formula	space group	case	theory	work function [eV]
(01-12)-oriented GaNiSe8V3 surface	No. 160	4 Se termination above 2 V	r2SCAN	5.2
(1 1 0)-oriented InPt2Y2 surface	No. 127	Y termination above Pt	r2SCAN	3.2
ZrTe	P-6m2	(11-20) surface, ending in half a plane of ZrTe over ZrTe	r2SCAN	3.8
Sc5GeSe5	C2/m	(20-1) surface, ending in Sc2Se3 over Sc3GeSe2	r2SCAN	3.8